Calculated properties

| compound | space group | theory | remark | mixing enthalpy with respect to Fm-3m PbTe and Fm-3m PbSe [meV per atom] |
|---|---|---|---|---|
| Pb4 Se1 Te3 | Pm-3m, No. 221 | PET-OMAD-S (machine-learned potential) | doubtful: the cell and its end members may not have kept one structure | 20.77 |
| Pb4 Se3 Te1 | Pm-3m, No. 221 | GFN1-xTB (tight binding) | - | 33.24 |
| Pb2TeSe | P4/mmm | GGA-PBE | - | 31.55 |